First-principles data

- Rb2PO3F (space group Pnma), holes: r2SCAN with spin–orbit coupling (remark: The holes are so heavy that they may hop rather than move in bands, which the calculation assumes) S at carrier concentration 1e+18 cm⁻³ and T = 900 K 794 μV/K, S at carrier concentration 1e+19 cm⁻³ and T = 900 K 596 μV/K, S at carrier concentration 1e+20 cm⁻³ and T = 900 K 397 μV/K, S at carrier concentration 1e+21 cm⁻³ and T = 900 K 195 μV/K
- zinc tin phosphide (ZnSnP2) (space group P-4m2), holes: HSE06 with spin–orbit coupling S at carrier concentration 1e+18 cm⁻³ and T = 900 K 668 μV/K, S at carrier concentration 1e+19 cm⁻³ and T = 900 K 471 μV/K, S at carrier concentration 1e+20 cm⁻³ and T = 900 K 279 μV/K, S at carrier concentration 1e+21 cm⁻³ and T = 900 K 115 μV/K
- lanthanum yttrium sulfide (La3YS6) (space group R-3), electrons: HSE06 with spin–orbit coupling S at carrier concentration 1e+18 cm⁻³ and T = 900 K -749 μV/K, S at carrier concentration 1e+19 cm⁻³ and T = 900 K -551 μV/K, S at carrier concentration 1e+20 cm⁻³ and T = 900 K -352 μV/K, S at carrier concentration 1e+21 cm⁻³ and T = 900 K -148 μV/K
- PbC12N4H10Cl2 (space group P-1), electrons: HSE06 with spin–orbit coupling S at carrier concentration 1e+18 cm⁻³ and T = 900 K -713 μV/K, S at carrier concentration 1e+19 cm⁻³ and T = 900 K -514 μV/K, S at carrier concentration 1e+20 cm⁻³ and T = 900 K -315 μV/K, S at carrier concentration 1e+21 cm⁻³ and T = 900 K -110 μV/K
- Na2UTeO7 (space group Ama2), holes: r2SCAN with spin–orbit coupling (remark: The holes are so heavy that they may hop rather than move in bands, which the calculation assumes) S at carrier concentration 1e+18 cm⁻³ and T = 900 K 813 μV/K, S at carrier concentration 1e+19 cm⁻³ and T = 900 K 614 μV/K, S at carrier concentration 1e+20 cm⁻³ and T = 900 K 416 μV/K, S at carrier concentration 1e+21 cm⁻³ and T = 900 K 214 μV/K
- BaYGe4N7 (space group P63mc), electrons: r2SCAN with spin–orbit coupling S at carrier concentration 1e+18 cm⁻³ and T = 900 K -469 μV/K, S at carrier concentration 1e+19 cm⁻³ and T = 900 K -275 μV/K, S at carrier concentration 1e+20 cm⁻³ and T = 900 K -111 μV/K
- barium zirconium sulfide (Ba6ZrS8) (space group Fm-3m), holes: r2SCAN with spin–orbit coupling S at carrier concentration 1e+18 cm⁻³ and T = 900 K 807 μV/K, S at carrier concentration 1e+19 cm⁻³ and T = 900 K 609 μV/K, S at carrier concentration 1e+20 cm⁻³ and T = 900 K 411 μV/K, S at carrier concentration 1e+21 cm⁻³ and T = 900 K 214 μV/K
- calcium bismuth oxide (Ca4Bi2O9) (space group P-3c1), electrons: r2SCAN with spin–orbit coupling S at carrier concentration 1e+18 cm⁻³ and T = 900 K -556 μV/K, S at carrier concentration 1e+19 cm⁻³ and T = 900 K -359 μV/K, S at carrier concentration 1e+20 cm⁻³ and T = 900 K -173 μV/K, S at carrier concentration 1e+21 cm⁻³ and T = 900 K -36 μV/K
- Tb2O2Te (space group I4/mmm), electrons: DFT-HSE06 S at carrier concentration 1e+18 cm⁻³ and T = 900 K -717 μV/K, S at carrier concentration 1e+19 cm⁻³ and T = 900 K -519 μV/K, S at carrier concentration 1e+20 cm⁻³ and T = 900 K -320 μV/K, S at carrier concentration 1e+21 cm⁻³ and T = 900 K -121 μV/K
- Rb2Pb(SeO4)2 (space group R-3m), holes: r2SCAN with spin–orbit coupling S at carrier concentration 1e+18 cm⁻³ and T = 900 K 789 μV/K, S at carrier concentration 1e+19 cm⁻³ and T = 900 K 591 μV/K, S at carrier concentration 1e+20 cm⁻³ and T = 900 K 392 μV/K, S at carrier concentration 1e+21 cm⁻³ and T = 900 K 189 μV/K
- calcium tin oxide (CaSn2O5) (space group Cmcm), electrons: HSE06 with spin–orbit coupling S at carrier concentration 1e+18 cm⁻³ and T = 900 K -484 μV/K, S at carrier concentration 1e+19 cm⁻³ and T = 900 K -289 μV/K, S at carrier concentration 1e+20 cm⁻³ and T = 900 K -119 μV/K
- As2Se2S (space group C2/m), holes: HSE06 with spin–orbit coupling S at carrier concentration 1e+18 cm⁻³ and T = 900 K 604 μV/K, S at carrier concentration 1e+19 cm⁻³ and T = 900 K 496 μV/K, S at carrier concentration 1e+20 cm⁻³ and T = 900 K 302 μV/K, S at carrier concentration 1e+21 cm⁻³ and T = 900 K 118 μV/K
- magnesium nickel hydride (Mg2NiH4) (space group C2/c), electrons: HSE06 with spin–orbit coupling S at carrier concentration 1e+18 cm⁻³ and T = 900 K -701 μV/K, S at carrier concentration 1e+19 cm⁻³ and T = 900 K -503 μV/K, S at carrier concentration 1e+20 cm⁻³ and T = 900 K -308 μV/K, S at carrier concentration 1e+21 cm⁻³ and T = 900 K -139 μV/K
- K2ZnCr4O14·2H2O (space group P-1), electrons: r2SCAN with spin–orbit coupling (remark: The electrons are so heavy that they may hop rather than move in bands, which the calculation assumes) S at carrier concentration 1e+18 cm⁻³ and T = 900 K -822 μV/K, S at carrier concentration 1e+19 cm⁻³ and T = 900 K -624 μV/K, S at carrier concentration 1e+20 cm⁻³ and T = 900 K -426 μV/K, S at carrier concentration 1e+21 cm⁻³ and T = 900 K -228 μV/K
- Sr3B6O11F2 (space group P21), holes: r2SCAN with spin–orbit coupling (remark: The holes are so heavy that they may hop rather than move in bands, which the calculation assumes) S at carrier concentration 1e+18 cm⁻³ and T = 900 K 780 μV/K, S at carrier concentration 1e+19 cm⁻³ and T = 900 K 581 μV/K, S at carrier concentration 1e+20 cm⁻³ and T = 900 K 382 μV/K, S at carrier concentration 1e+21 cm⁻³ and T = 900 K 176 μV/K
- AgAlGeS4 (space group I-4), electrons: HSE06 with spin–orbit coupling S at carrier concentration 1e+18 cm⁻³ and T = 900 K -766 μV/K, S at carrier concentration 1e+19 cm⁻³ and T = 900 K -568 μV/K, S at carrier concentration 1e+20 cm⁻³ and T = 900 K -371 μV/K, S at carrier concentration 1e+21 cm⁻³ and T = 900 K -178 μV/K